Relaxed structures from a DFT study of the reaction C6H18NSi2* + H2 → SiMe3(NHSiMe3) + H* at a full inhibitor layer of hexamethyldisilazane (bound by SiMe3(NHSiMe3) → Si2C6H18N* + ½ H2; 1.9 per nm²) on bare Ru(0001)

They can include metastable forms and reference structures, such as a clean host or a free molecule. Learned potentials proposed many of the starting structures, and made any amorphous part.

A slab (C18H54N3Ru100Si6), relaxed in r2SCAN+rVV10 with the first 50 atoms held:
181
Lattice="13.485 0 0 -6.7425 11.6784 0 0 0 30" pbc="T T F"
Ru 0 1.557 6
Ru 2.697 1.557 6
Ru 5.394 1.557 6
Ru 8.091 1.557 6
Ru 10.788 1.557 6
Ru -1.349 3.893 6
Ru 1.348 3.893 6
Ru 4.045 3.893 6
Ru 6.742 3.893 6
Ru 9.439 3.893 6
Ru -2.697 6.229 6
Ru 0 6.229 6
Ru 2.697 6.229 6
Ru 5.394 6.229 6
Ru 8.091 6.229 6
Ru -4.046 8.564 6
Ru -1.349 8.564 6
Ru 1.348 8.564 6
Ru 4.045 8.564 6
Ru 6.742 8.564 6
Ru -5.394 10.9 6
Ru -2.697 10.9 6
Ru 0 10.9 6
Ru 2.697 10.9 6
Ru 5.394 10.9 6
Ru 1.348 0.779 8.126
Ru 4.045 0.779 8.126
Ru 6.742 0.779 8.126
Ru 9.439 0.779 8.126
Ru 12.136 0.779 8.126
Ru 0 3.114 8.126
Ru 2.697 3.114 8.126
Ru 5.394 3.114 8.126
Ru 8.091 3.114 8.126
Ru 10.788 3.114 8.126
Ru -1.349 5.45 8.126
Ru 1.348 5.45 8.126
Ru 4.045 5.45 8.126
Ru 6.742 5.45 8.126
Ru 9.439 5.45 8.126
Ru -2.697 7.786 8.126
Ru 0 7.786 8.126
Ru 2.697 7.786 8.126
Ru 5.394 7.786 8.126
Ru 8.091 7.786 8.126
Ru -4.046 10.121 8.126
Ru -1.349 10.121 8.126
Ru 1.348 10.121 8.126
Ru 4.045 10.121 8.126
Ru 6.742 10.121 8.126
Ru 0.004 1.558 10.242
Ru 5.397 1.565 10.245
Ru 8.09 1.554 10.24
Ru 10.781 1.553 10.219
Ru 4.054 3.888 10.222
Ru -2.695 6.235 10.248
Ru 2.703 6.232 10.244
Ru 8.093 6.228 10.246
Ru -4.04 8.558 10.248
Ru -1.363 8.561 10.217
Ru 1.358 8.564 10.249
Ru -0.006 10.9 10.248
Ru 2.697 1.555 10.263
Ru -1.354 3.889 10.265
Ru 1.343 3.889 10.255
Ru 6.738 3.892 10.256
Ru 9.443 3.892 10.263
Ru -0.002 6.226 10.255
Ru 5.395 6.221 10.263
Ru 4.047 8.568 10.271
Ru 6.743 8.565 10.267
Ru -5.398 10.899 10.255
Ru -2.697 10.896 10.255
Ru 2.705 10.899 10.258
Ru 5.392 10.893 10.267
Ru 4.045 0.746 12.294
Ru 1.36 0.768 12.296
Ru 6.748 0.796 12.286
Ru 9.447 0.791 12.337
Ru 12.152 0.792 12.308
Ru 0.024 3.133 12.302
Ru 2.686 3.101 12.329
Ru 8.06 3.125 12.295
Ru 10.775 3.114 12.337
Ru -1.338 5.416 12.305
Ru 4.041 5.423 12.316
Ru 6.8 5.444 12.298
Ru 1.319 5.469 12.292
Ru 9.439 5.453 12.305
Ru 0.016 7.785 12.318
Ru 2.664 7.777 12.286
Ru 5.409 7.764 12.33
Ru 8.128 7.772 12.297
Ru -4.08 10.148 12.296
Ru -1.351 10.127 12.329
Ru 1.358 10.135 12.277
Ru 6.79 10.124 12.3
Ru 5.387 3.105 12.376
Ru -2.688 7.782 12.373
Ru 4.035 10.109 12.395
C -1.417 8.511 13.95
C 10.716 1.353 13.998
C 4.1 3.791 13.984
H 11.814 1.011 14.182
H 3.025 3.39 14.19
H 4.006 4.917 14.216
H -0.333 8.137 14.157
H -1.36 9.643 14.2
H 6.049 7.711 14.252
H 10.713 2.398 14.402
H 4.284 7.31 14.583
H 2.986 9.614 14.703
H 0.851 11.172 14.743
H 6.947 3.824 14.802
N 3.808 10.22 14.793
H 7.172 10.138 14.856
H 5.218 0.779 14.971
H -0.042 3.503 14.989
H 1.72 5.91 14.993
C 5.227 7.67 15.019
H -2.108 5.523 15.135
H 8.975 7.396 15.095
Si 9.959 0.169 15.258
C 8.111 0.087 15.506
H 7.674 1.091 15.471
H -4.189 9.078 15.51
H 3.589 1.056 15.596
Si 4.871 3.175 15.605
H 9.184 5.099 15.578
Si -2.096 7.809 15.585
C 4.643 1.323 15.727
N 6.485 3.754 15.71
N -1.58 6.173 15.71
H 5.574 6.892 15.704
H 9.517 3.394 15.814
C -3.935 8.044 15.763
Si 5.012 9.354 15.783
C 6.614 10.298 15.79
H 1.263 7.367 15.856
H 6.493 11.377 15.901
C 1.388 6.286 15.97
C -0.211 3.643 16.066
H -1.173 3.185 16.315
C 9.21 4.305 16.332
Si -0.21 5.46 16.506
H 1.149 11.333 16.49
H 0.568 3.09 16.598
H 7.249 9.942 16.607
H 4.961 0.973 16.715
H 2.189 6.115 16.691
H -4.24 7.853 16.797
H -1.543 9.88 16.789
C 10.613 0.709 16.938
C -1.288 8.826 16.939
H -0.199 8.751 16.945
H 11.698 0.69 17.038
H 2.865 3.663 16.99
C 3.926 3.917 17.045
H 10.294 1.745 17.091
Si 7.508 4.111 17.06
H 9.974 4.567 17.065
H 4.014 5.005 17.056
H 7.148 6.56 17.269
H 3.335 8.715 17.507
C 4.373 9.061 17.519
H 10.176 0.122 17.748
H 7.749 1.773 17.88
C 7.039 5.701 17.935
H -1.654 8.535 17.927
H 4.304 3.54 18.001
H 4.973 8.27 17.98
H 4.433 9.937 18.164
C 7.445 2.726 18.32
H 6.01 5.682 18.302
C -0.345 5.633 18.366
H 6.437 2.595 18.723
H -1.288 5.223 18.736
H -0.285 6.675 18.688
H 7.693 5.868 18.797
H 0.47 5.092 18.855
H 8.107 2.932 19.165

A slab (C12H37N2Ru100Si4), relaxed in r2SCAN+rVV10 with the first 50 atoms held:
155
Lattice="13.485 0 0 -6.7425 11.6784 0 0 0 30" pbc="T T F"
Ru 0 1.557 6
Ru 2.697 1.557 6
Ru 5.394 1.557 6
Ru 8.091 1.557 6
Ru 10.788 1.557 6
Ru -1.349 3.893 6
Ru 1.348 3.893 6
Ru 4.045 3.893 6
Ru 6.742 3.893 6
Ru 9.439 3.893 6
Ru -2.697 6.229 6
Ru 0 6.229 6
Ru 2.697 6.229 6
Ru 5.394 6.229 6
Ru 8.091 6.229 6
Ru -4.046 8.564 6
Ru -1.349 8.564 6
Ru 1.348 8.564 6
Ru 4.045 8.564 6
Ru 6.742 8.564 6
Ru -5.394 10.9 6
Ru -2.697 10.9 6
Ru 0 10.9 6
Ru 2.697 10.9 6
Ru 5.394 10.9 6
Ru 1.348 0.779 8.126
Ru 4.045 0.779 8.126
Ru 6.742 0.779 8.126
Ru 9.439 0.779 8.126
Ru 12.136 0.779 8.126
Ru 0 3.114 8.126
Ru 2.697 3.114 8.126
Ru 5.394 3.114 8.126
Ru 8.091 3.114 8.126
Ru 10.788 3.114 8.126
Ru -1.349 5.45 8.126
Ru 1.348 5.45 8.126
Ru 4.045 5.45 8.126
Ru 6.742 5.45 8.126
Ru 9.439 5.45 8.126
Ru -2.697 7.786 8.126
Ru 0 7.786 8.126
Ru 2.697 7.786 8.126
Ru 5.394 7.786 8.126
Ru 8.091 7.786 8.126
Ru -4.046 10.121 8.126
Ru -1.349 10.121 8.126
Ru 1.348 10.121 8.126
Ru 4.045 10.121 8.126
Ru 6.742 10.121 8.126
Ru 8.088 1.55 10.242
Ru 5.401 1.56 10.241
Ru 10.789 1.56 10.248
Ru 4.057 3.887 10.223
Ru 6.738 3.889 10.246
Ru -4.046 8.566 10.242
Ru -1.356 8.563 10.215
Ru 0 1.553 10.253
Ru 2.692 1.557 10.254
Ru -1.35 3.897 10.272
Ru 1.344 3.894 10.265
Ru 9.447 3.892 10.254
Ru -2.686 6.231 10.254
Ru -0.003 6.223 10.272
Ru 2.704 6.228 10.261
Ru 5.388 6.233 10.254
Ru 8.089 6.228 10.251
Ru 1.358 8.565 10.25
Ru 4.048 8.565 10.253
Ru 6.738 8.565 10.254
Ru -5.397 10.907 10.253
Ru -2.696 10.897 10.257
Ru -0.003 10.902 10.257
Ru 2.699 10.903 10.255
Ru 5.39 10.904 10.25
Ru 4.046 0.745 12.298
Ru 1.35 0.755 12.298
Ru 6.754 0.788 12.298
Ru 9.438 0.784 12.308
Ru 12.128 0.759 12.294
Ru -0.003 3.091 12.323
Ru 2.715 3.113 12.312
Ru 8.097 3.093 12.31
Ru 10.769 3.092 12.298
Ru 4.061 5.442 12.34
Ru 9.429 5.45 12.301
Ru 1.354 5.477 12.301
Ru 6.763 5.477 12.309
Ru -2.695 7.803 12.326
Ru 0.023 7.801 12.306
Ru 2.714 7.803 12.297
Ru 5.399 7.797 12.303
Ru 8.086 7.803 12.295
Ru -4.085 10.143 12.294
Ru -1.354 10.124 12.334
Ru 1.384 10.145 12.297
Ru 4.043 10.121 12.307
Ru 6.75 10.118 12.301
Ru 5.373 3.107 12.35
Ru -1.355 5.445 12.402
H 8.101 4.676 13.382
C -1.416 8.435 13.946
C 4.159 3.745 14.019
H 3.068 3.399 14.198
H -0.315 8.099 14.152
H 0.507 2.944 14.338
H 4.148 4.849 14.302
H -1.432 9.483 14.359
H 1.759 5.539 14.605
H 4.537 0.509 14.747
H 7.012 2.553 14.712
H -2.39 5.029 14.765
N -1.568 5.639 14.8
H 8.95 6.568 14.893
H -1.133 2.575 14.998
C -0.172 3.047 15.217
Si -2.153 7.28 15.245
H 9.599 3.582 15.406
H -4.416 8.24 15.424
H 3.045 1.14 15.467
Si 4.881 2.852 15.547
C 4.135 1.134 15.559
H 9.546 1.833 15.566
N 6.595 2.838 15.6
C 1.29 5.722 15.587
C -3.989 7.241 15.56
H 1.197 6.805 15.683
Si -0.325 4.817 15.78
H 0.324 2.434 15.979
C 9.441 2.769 16.124
H 2.01 5.383 16.337
H 4.398 0.63 16.496
H 9.316 6.933 16.595
H 10.23 2.804 16.879
Si 7.744 2.923 16.896
C -1.42 7.914 16.855
H -0.33 7.935 16.886
H -1.761 8.95 16.951
C 4.256 3.734 17.078
H 4.49 4.801 17.067
H 7.566 5.383 17.079
H 3.171 3.621 17.152
H 7.613 0.56 17.628
C -0.823 4.762 17.589
H -1.908 4.703 17.713
H -1.786 7.372 17.727
C 7.613 4.559 17.795
H 4.684 3.304 17.987
C 7.489 1.528 18.119
H -0.394 3.871 18.056
H -0.47 5.628 18.148
H 6.726 4.618 18.428
H 8.483 4.717 18.439
H 6.487 1.552 18.555
H 8.206 1.581 18.944
